First-principles data

At the PBE+D3(BJ) level, ordered WS1.5Se0.5 in P-3m1 shows a cell length a of 3.183 Å and a lattice parameter c of 24.61 Å. According to PBE+D3(BJ), Cl substituting for S (next to 3 V) in WVS4 in P-6m2 (1 in 16) has a cell length a of 3.144 Å, a lattice parameter c of 11.90 Å, an average bond length at the dopant site (3 nearest neighbors) of 2.427 Å and a volume change per atom of 0.091 %. According to PBE+D3(BJ), TaNbS3Se in P3m1 has a cell length a of 3.333 Å and a lattice parameter c of 12.12 Å. According to r²SCAN, WMo3N4 in P-6m2 has a cell length a of 2.851 Å and a lattice parameter c of 11.46 Å. According to GGA-PBEsol, Sb substituting for P in FePI in Pmn21 (1 in 8) has a cell length a of 3.552 Å, a unit-cell parameter b of 5.153 Å, a lattice parameter c of 5.887 Å, an average bond length at the dopant site (3 nearest neighbors) of 2.478 Å and a volume change per atom of 3.390 %. At the GGA-PBEsol level, zinc-blende ZnS in F-43m shows a cell length a of 5.358 Å, a ρ of 4.208 g/cm^3, an average nearest-neighbor distance of 2.320 Å and an average bond length from S to its 4 closest atoms of 2.320 Å. In experiments on it, a = 5.423 Å (sphalerite, contains 0.16 wt% Fe) and the density is 4.09 g/cm³ (sphalerite). According to GGA-PBE, ReRu3 in P63/mmc has a cell length a of 5.472 Å and a lattice parameter c of 4.326 Å. According to GGA-PBE, HfSiC2 in Cm has a cell length a of 27.17 Å, a unit-cell parameter b of 3.347 Å, a lattice parameter c of 5.856 Å and a β (conventional cell) of 94.38 °. At the DFT-LDA level, Ge substituting for Al in B2 NiAl in Pm-3m (1 in 16) shows a cell length a of 2.839 Å, an average bond length at the dopant site (8 nearest neighbors) of 2.438 Å and a volume change per atom of 0.141 %. At the GGA-PBEsol level, FeCoB2 in I-4m2 shows a cell length a of 2.909 Å and a lattice parameter c of 14.56 Å. According to r²SCAN, ordered Ga0.25Al0.75Sb in R3m has a cell length a of 4.367 Å and a lattice parameter c of 42.73 Å. According to GGA-PBE, In2Ga3N2As3 in Imm2 has a cell length a of 3.878 Å, a unit-cell parameter b of 3.880 Å, a lattice parameter c of 26.89 Å, a ρ of 5.677 g/cm^3, an average nearest-neighbor distance of 2.319 Å and a shortest interatomic distance d_min of 2.153 Å.